First-principles data

- TbVO4 in I41/amd: HSE06+D3 (remark: 4f levels left out) calculated direct band gap 4.62 eV